First-principles data

Na2HgBr2Cl2 in Cmmm by DFT (LDA) → electron effective mass 0.31 m₀
RbLi7O4 in P-43m by DFT (LDA) → electron effective mass 0.56 m₀
AlGa3Sb3P in R3m, No. 160 by DFT-HSE06 → electron effective mass 0.16 m₀
MgP2 in Pna21, No. 33 by DFT (LDA) → electron effective mass 0.49 m₀
Zr3S5Te in P31m by rVV10 → electron effective mass 0.64 m₀
CsKGeCl6 in F-43m, No. 216 by r2SCAN+D3(BJ)-ATM → electron effective mass 0.56 m₀
Y5ScWO12 in P1, No. 1 by DFT-r2SCAN (remark: doubtful) → electron effective mass 4.08 m₀
Cs5CuO2Te in P4/mmm, No. 123 by DFT-PBEsol → electron effective mass 0.48 m₀
Th3Te3H3IBr2 in Cm by MS0 (remark: doubtful) → electron effective mass 1.34 m₀
PbGeTeO6 in P312, No. 149 by mBJ → electron effective mass 0.51 m₀
TiSi4C5 in I-4m2, No. 119 by GFN1-xTB (tight binding) (remark: doubtful) → electron effective mass 5.60 m₀
SrAg2PbCl6 in R-3, No. 148 by r2SCAN+rVV10 → electron effective mass 0.75 m₀
Li2TiF6 in P-31m by optB88-vdW (remark: doubtful) → electron effective mass 9.30 m₀
Ca2CdTe2S in Immm, No. 71 by DFT (LDA) → electron effective mass 0.62 m₀
Cu3VS3Se in R3m, No. 160 by DFT-r2SCAN → electron effective mass 1.75 m₀
ScInCaSe3 in Cmcm, No. 63 by DFT-PBEsol → electron effective mass 0.58 m₀